Calculated properties

According to a mean-field microkinetic model on rev-vdW-DF2 (worse than guessing on published processes), iridium thermal ALD on the Ir(100) surface by alternating IrF6 and B2H6 pulses (doses: 10 Pa for 2 s then 100 Pa for 10 s, with 5 s purges) (remark: this model missed its lab check; saturation is unsure, as dense layers rebuild the surface; by-products leave only because the model's crowding weakens their binding; self-limited growth, with solid IrB favoured) has a net Ir deposition per ALD cycle at 200 °C of 0.51 atoms/nm².